2H-aluminum nitride, missing N atom neighboring substitutional Ca on the Al site, charge-state-specific ground-state geometry
functional: HSE06
remark: not checked against measurements
relaxation volume (charge +2, Fermi level at the valence band top): 13.2 Å³
relaxation volume (charge +2, Fermi level at the conduction band bottom): 27.2 Å³
slope of the formation energy with tensile biaxial strain in the (001) plane (charge +2, Fermi level at the valence band top): -135 meV/%
slope of the formation energy with tensile strain under uniaxial stress along [100] (charge +2, Fermi level at the valence band top, minimum over orientations): -51 meV/%
slope of the formation energy with tensile strain under uniaxial stress along [100] (charge +2, Fermi level at the valence band top, maximum over orientations): -46 meV/%

[Cr(CH₃N₅)(OH)(H₂O)₄]²⁺ + CH₂N₅⁻ = [Cr(CH₃N₅)₂(OH)₂(H₂O)₂]⁺ + H₂O (aqueous), ligand, in any protonation state: 5-aminotetrazolate
functional: r2SCAN-D4/SMD//B3LYP-D4 with no outer waters
remark: the same calculation in ωB97M-V/SMD missed its lab check; the method's mean absolute error on like measurements is 10.1 log units
log10 of the binding constant at 25 °C: 10.9

surface reaction Al(CH₃)I₂_ads → Al(CH₃)I_ads + I_ads on single-crystal Mo(110)
functional: harmonic transition-state theory on rev-vdW-DF2
remark: this method missed its lab check on barriers; an adsorbate has partly split; a pose with a barely broken bond is lower
log10 of the backward rate constant in s⁻¹ (300 °C, per site at unit coverages): 9.1

ScI(ads) on the mixed Sc–Si termination of ScSi(010) (unit cell edges c < a < b)
functional: RPBE//rev-vdW-DF2
remark: the same calculation in rev-vdW-DF2 missed its lab check
formation energy (against Sc(s), HI(g) and H2(g)): -1.40 eV

sapphire (alumina), substitutional Zn on the Al site neighboring substitutional Y on the Al site, charge +2, spin 3/2, about C1 symmetry, nucleus: O with 2 Al at 1.89 to 1.90 Å, 1 Zn at 2.05 Å and 1 Y at 2.12 Å, 2.61 Å from the atom with the most spin
functional: r2SCAN on HSE06 geometries
remark: the ground state is unsure; in a test radical the isotropic part was over 25% off the all-electron value
isotropic ¹⁷O hyperfine coupling a: -20.9 MHz
axial ¹⁷O hyperfine coupling b (A∥ = a + 2b): -11.0 MHz

bare GaN(10-10), ordered monolayer of the amine C6H7N (R-NH2 → RNH2*, R = phenyl), 4.06 molecules per nm², 2 per cell
functional: rev-vdW-DF2
remark: this kind of calculation missed its lab check; such changes were mostly too negative; protons moved, so the layer isn't quite the equation's product
change in work function on coating (the step in the vacuum level, with no band bending): -0.77 eV

adsorbate-free rutile-type TiO₂(110), ligand transfer O* + Htfac → O-H* + tfac* (tfac = trifluoroacetylacetonate), which hands tfac to a top Ti atom (originally bonded to 5 O), in-plane supercell area: 1.15 nm2
functional: rev-vdW-DF2//r2SCAN+rVV10
remark: not checked against measurements; sensitive to the slab's thickness
adsorption energy before reaction (negative if bound): -1.17 eV
reaction energy (from the separated reactants to the product): -1.76 eV

am-InGaZnO₄, O atom (bonded to 2 In, 1 Ga and 1 Zn; 2.50 Å from the defect) at an O vacancy (charge +2; the missing O was bonded to 1 In, 1 Ga and 2 Zn; nearest metals Zn at 2.2 Å, Zn at 2.4 Å, Ga at 2.5 Å, In at 2.6 Å and Ga at 3.5 Å)
functional: LAK on r2SCAN geometries
remark: such values missed their lab check; a learned potential made the glass
quadrupole coupling C_Q of ¹⁷O: 3.34 MHz

rock salt magnesium oxide, H at an interstitial site neighboring substitutional Na on the Mg site, charge -1, spin 1/2, about C3v symmetry, nucleus: O with 1 H at 1.95 Å, 5 Mg at 1.98 to 2.17 Å and 1 Na at 2.30 Å, 1.95 Å from the atom with the most spin, mean of 3 alike
functional: DD-PBE0 on HSE06 geometries
remark: this charge is never the stable one
isotropic ¹⁷O hyperfine coupling a: -82.9 MHz
axial ¹⁷O hyperfine coupling b (A∥ = a + 2b): -18.1 MHz
quadrupole coupling eQVzz/h of ¹⁷O: 1.26 MHz
net spin on the atom (in its Voronoi cell): 0.106 electrons

hydroxylated β-Ga2O3(010), with 5.8 terminal OH and 5.8 bridging OH per nm², C atom (in C5H7O2; bonded to O and 2 C; one of 2 alike) of reacted acetylacetone (enol) (split into C5H7O2 (on Ga) and H (on O)), coverage 0.73 per nm²
functional: PBEsol ΔSCF on r2SCAN+rVV10 geometries
remark: not checked against measurements; other products may be lower
core-level C 1s binding-energy shift (relative to C bonded to O and 2 C in gaseous Hacac, C-O 1.25 Å, C-C 1.43 to 1.50 Å): -0.86 eV

atomic Cl adsorbed on Si-terminated Mo₃Si(110) precovered with 14.8 Si per nm², periodic surface cell of 1.35 square nanometres
functional: optB88-vdW//rev-vdW-DF2
remark: the same calculation in rev-vdW-DF2 missed its lab check on clean surfaces; the surface itself rearranges; the layer rearranges into a higher form than its reference, and a lower one may exist; the layer has a lower arrangement that the search missed
adsorption energy (negative if bound): -3.69 eV
change in adsorption energy from the clean surface (positive if weaker): -0.38 eV

ferroelectric orthorhombic hafnium oxide, substitutional La on the Hf site neighboring substitutional C on the O site, charge-state-specific ground-state geometry
functional: r2SCAN
remark: not checked against measurements
relaxation volume (charge -1, Fermi level at the valence band top): 17.1 Å³
relaxation volume (charge -1, Fermi level at the conduction band bottom): 15.3 Å³
slope of the formation energy with tensile biaxial strain in the (001) plane (charge -1, Fermi level at the valence band top): -221 meV/%
slope of the formation energy with tensile strain under uniaxial stress along [100] (charge -1, Fermi level at the valence band top): -99 meV/%